{"compound": "MoWSe4", "space_group": "P-6m2", "system": "neutral H(i), 24-atom supercell", "method": "HSE03", "remark": "doubtful", "net spin magnetisation per cell [μ_B]": 0.500, "largest atomic spin magnetic moment [μ_B]": 0.127}
{"compound": "monoclinic HfO2", "system": "neutral Va(Hf), 24-atom supercell", "method": "GGA-PBEsol", "net spin magnetisation per cell [μ_B]": 4, "largest atomic spin magnetic moment [μ_B]": 0.754}